Simulation summary

Calculations on a NiSi2(111) (Fm-3m)/SrAgP(0001) (P6_3/mmc) Schottky contact with r²SCAN+rVV10 with HSE06 band edges (remark: this method failed a lab check: a barrier's change between two metals on one substrate) yield an electron barrier of 0.88 eV and a hole barrier of 0.06 eV.
Calculations on LaMg2(100) (Fd-3m) grown on BaGeO3(001) (P2_12_12_1) with r²SCAN+rVV10 yield a shortest distance across of 2.00 Å and an interface dipole of 1.85 eV.
With r²SCAN+rVV10 with HSE06 band edges, we obtain for Re(0001) on CaMoO4(001) (scheelite structure) (remark: the interface didn't stay intact) an electron barrier of 0.61 eV.
With r²SCAN+rVV10 with HSE06 band edges, we obtain for a MgAl2Se4/Bi2Se3 heterobilayer (remark: unreliable, as it has next to no gap; this method failed a lab check: barrier for holes) a hole barrier from the lower sheet into the upper of -0.952 eV.
Calculations on the 3C-SiC(110)–LaIr5 interface with r2SCAN meta-GGA yield an interface energy of 0.81 J/m².
With a dielectric-dependent hybrid + SOC, we obtain for the β-Al0.75Ga1.25O3/β-Al1.25In0.25Ga0.5O3 heterojunction, pseudomorphic on β-Ga2O3(010) an electron barrier from the first layer into the second of -0.011 eV, a theoretical first layer's gap of 5.781 eV and a theoretical second layer's gap of 5.919 eV.
Calculations on a ZrSe2/Mo0.75W0.25Se2 heterobilayer with r²SCAN+rVV10 yield a binding energy of 15.77 meV/Å², a spacing of 3.456 Å and an interface dipole of 0.066 eV.
Calculations on a Sb2Te(0001) (P-3m1)/Sb2S3(100) (Pnma) Schottky contact with r²SCAN+rVV10 with HSE06 band edges (remark: this method failed a lab check: a barrier's change between two metals on one substrate) yield an electron barrier of 0.68 eV and a hole barrier of 1.11 eV.
Calculations on AlF3(01-12) (R-3c) grown on Sb2TeSe2(0001) (R3m) with r²SCAN+rVV10 yield a work of separation of 0.20 J/m² and a shortest distance across of 3.12 Å.
Calculations on Cmc21 BaMgF4(010) on Pm-3m Sr3BiN(110) with r²SCAN+rVV10 yield a work of separation of 0.70 J/m², a shortest distance across of 2.40 Å and an interface dipole of 0.46 eV.
Calculations on Pd2B(110) (Pnnm) grown on Al4SiC4(10-10) (P6_3mc) with r²SCAN+rVV10 (remark: this method failed a lab check: work of separation) yield a work of separation of 2.39 J/m².
With r²SCAN with hybrid band edges, we obtain for amorphous SmYO3 on GaN (remark: a learned potential made the glass; this method failed a lab check: barrier for electrons; 4f levels left out) an electron barrier of 1.116 eV.
With r2SCAN meta-GGA, we obtain for the InAlAs2(001)–YGa2 interface an interface energy of 0.03 J/m².
Calculations on Li(110) on MgO(001) (rock salt structure) with r²SCAN+rVV10 yield a spacing of 1.99 Å.
With r²SCAN with HSE06 band edges, we obtain for HfSiO4 with a crystalline ZrN overlayer, with 7 O/nm² at the interface (remark: a learned potential made the glass; doubtful) a hole barrier of 4.016 eV.
Calculations on AlP/GaAs0.375P0.625 on AlP(001) with HSE06 + SOC yield an electron barrier from the first layer into the second of 0.597 eV, a hole barrier from the first layer into the second of -0.898 eV, a theoretical first layer's gap of 2.250 eV and a theoretical second layer's gap of 1.949 eV.
With r²SCAN+rVV10, we obtain for CuCl(100) (F-43m) grown on HfO2(100) (P4_2/nmc) a work of separation of 0.83 J/m², a shortest distance across of 1.89 Å and an interface dipole of 2.06 eV.
Calculations on BeTe(110) (F-43m)/ZnSnAs2(110) (I-42d), lattice match 4 with HSE06 hybrid DFT (remark: this method missed its lab check) yield a valence offset (film less substrate) of -0.44 eV and a conduction offset (film less substrate) of 1.28 eV.
Calculations on a TiAl(101) (P4/mmm)/Mg2V2O7(010) (P-1) Schottky contact with r²SCAN+rVV10 with HSE06 band edges (remark: this method failed a lab check: a barrier's change between two metals on one substrate) yield an electron barrier of 0.49 eV and a hole barrier of 3.73 eV.
Calculations on a Zr0.8Ta0.2O2.1/4H-SiC stack with r²SCAN with hybrid band edges (remark: a learned potential made the glass) yield a hole barrier of 2.158 eV.
With r²SCAN+rVV10, we obtain for Mo3B2(100) (P4/mbm) grown on Sn(100) (I4_1/amd) a work of separation of 3.28 J/m², a shortest distance across of 2.65 Å and a contact potential of -0.33 eV.
Calculations on AlGaAs2(100) (P-4m2) [zincblende (110)] grown on Si3N4(10-10) (P6_3/m) with r²SCAN+rVV10 yield a work of separation of 2.00 J/m², a shortest distance across of 1.82 Å and an interface dipole of -1.31 eV.
Calculations on Al2O3 with a Hf3Ag overlayer with r2SCAN meta-GGA (remark: a learned potential made the glass) yield a work function of the parted electrode of 3.634 eV and a unrelaxed work of separation of 2.740 J/m².
Calculations on CdGeAs2(100) (I-42d)/CdS(100) (F-43m), lattice match 2 with r²SCAN+rVV10 with dielectric-dependent hybrid r²SCAN band edges (remark: not checked against measurements) yield a valence offset (film less substrate) of 1.42 eV and a conduction offset (film less substrate) of -0.73 eV.